{"formula": "cubic GaP", "case": "Cd-Zn pair (Cd_Ga–Zn_Ga), minimum-energy configuration at every charge state", "xc": "DD-r2SCAN", "remark": "not checked against measurements", "transition level ε(0/-) measured from the VBM [eV]": 0.14, "pressure coefficient of the (0/-1) charge transition level with respect to the valence band edge [meV/GPa]": 3, "pressure coefficient of E_C − ε(0/-1) [meV/GPa]": -20}
{"formula": "bare (100)-oriented copper surface", "case": "surface Cu atom (bonded to H and 8 Cu, and to Si of the adsorbate; 0.1 Å above the adsorbate-free surface's top heavy atom; one of 2 alike) beside intact adsorbed SiH4, coverage 0.99 × 10¹⁴ cm⁻²", "xc": "RPBE ΔSCF on r2SCAN+rVV10 geometries", "remark": "its lab check passed, but had no case like this; at best metastable, as a reacted form is lower", "E_B(Cu 2p3/2) (E_F = 0, calibrated to one experimental line) [eV]": 933.20, "Cu 2p3/2 BE shift from the substrate signal [eV]": 0.39}
{"formula": "amorphous In-Ga-Zn oxide (In:Ga:Zn = 3:1:1)", "case": "O atom (neighbours Ga at 1.85 Å (which has 4 O), Ga at 1.87 Å (4 O), In at 2.12 Å (5 O); 2.42 Å from the defect) at an O vacancy (charge +2; the missing O was bonded to 2 In and 1 Ga; nearest metals Ga at 2.1 Å, In at 2.2 Å, In at 2.3 Å, In at 3.2 Å and Zn at 3.3 Å), 1 eV broadening, energy scale calibrated to ZnO's measured peak", "xc": "r2SCAN with half a core hole", "remark": "not checked against measurements; a learned potential made the glass; includes a lasting rearrangement of the glass", "O K-edge peak absorption cross section (single peak) [Mb]": 1.21}
{"formula": "uncoated GaN(10-10) substrate", "case": "ordered monolayer of the phosphonic acid C12H27O3P (R-PO(OH)2 → RPO3H* + H*, R = dodecyl, H* on a surface anion), molecules packed at 2.43 per nm², 2 to a cell", "xc": "optB88-vdW on rev-vdW-DF2 geometries", "remark": "not checked against measurements; protons moved, so the layer isn't quite the equation's product", "per-molecule reaction energy ΔE_r (from the uncoated surface and gaseous reactant, ΔE_r < 0 favorable) [eV]": -6.48}